Simulation summary

Na₂Mn₂AsSb in P4mm by r²SCAN (remark: not the ground state) => total magnetic moment per atom 1.2 μB per atom
NiBi₂PbO₆ in R3 by PBEsol+U => total magnetic moment per atom 0.2 μB per atom
MnCrB₇C in Pm by PBE => total magnetic moment per atom 0.1 μB per atom
Fe₃O₄ in Fd3̄m, under an applied pressure of 8 GPa by PBE => total magnetic moment per atom 0.6 μB per atom; vs measured: Fe3O4 (inverse spinel, Fd-3m) at ambient pressure: saturation moment per atom = 0.57 μB (0 K, rounded value)
AgMoP2Se6 in C2 by LDA => total magnetic moment per atom 0.3 μB per atom
WVS4 in P-3m1 by LDA => total magnetic moment per atom 0.0 μB per atom
PtMn₂ in Immm, at the lattice parameters of PtNi₂ by PBE => total magnetic moment per atom 0.6 μB per atom
HfCrN in Cmmm by r²SCAN => total magnetic moment per atom 0.6 μB per atom